Cu2ZnTiS4 in I-4, tetragonal (temperature: 300, bands: hse06, doping: 19) was studied in r2SCAN's bands fitted to HSE06's (with spin-orbit coupling), where its HSE06+SOC band gap of the bands used (negative for band overlap) equals 1.79 eV.
Within r2SCAN+U, ZnNi2SeO6 in Cm is found to have a volume of 11 Å³/atom.
Within PBEsol, the (01-11) face of intermetallic Pt$_{2}$BeGa$_{2}$ in P-3m1 is found to have a workfunction of 4.7 eV.
The (213) surface of ZrNb2SbTe6 in I4/mmm was studied in r2SCAN+rVV10, where its workfunction equals 4.9 eV.
Within r2SCAN+U, La4Ni2HfTiO12 in P-1 is found to have a max. atomic moment of 1.66 μ_B, a saturation magnetization of 0.00 T and an energy of the lowest non-ferromagnetic order relative to the ferromagnetic state of -66 meV per magnetic atom.
the cesium indium bismuth arsenide Cs$_{3}$In$_{2}$BiAs$_{2}$ in Cmce was studied in r2SCAN+rVV10, where its formation enthalpy equals -0.6 eV/atom.
Within r2SCAN, CdBiTeI$_{3}$ in P3m1 is found to have an E$_{hull}$ (compound itself excluded from the hull) of 3 meV atom⁻¹.
the yttrium aluminum nitride YAl$_{2}$N$_{3}$ in Cmc2$_{1}$ was studied in r2SCAN, where its hydrostatic piezoelectric coefficient d$_{h}$ equals 0.1 pC/N, its minimum principal piezoelectric strain coefficient for a field along the polar axis equals -4.7 pC/N, its largest shear piezoelectric strain constant equals 11.7 pC/N and its largest squared coupling factor of the thickness-shear mode equals 9.2 %.